{"formula": "O-site vacancy in 5:1 In:Mg amorphous oxide (cation atomic ratio)", "case": "20 sampled sites that can trap electrons, Fermi level at the conduction band minimum", "xc": "DD-PBE0", "remark": "a learned potential made the glass; not checked against measurements", "share of sites whose stable charge is +2 [%]": 70, "share of sites whose stable charge is 0 [%]": 30}
{"formula": "an O vacancy in amorphous In-Sc oxide (In:Sc = 5:1)", "case": "9 sampled sites that can trap electrons, Fermi level at the conduction band minimum", "xc": "HSE06 (relaxed in HSE06)", "remark": "a learned potential made the glass; not checked against measurements", "share of sites whose stable charge is +2 [%]": 78, "share of sites whose stable charge is 0 [%]": 22}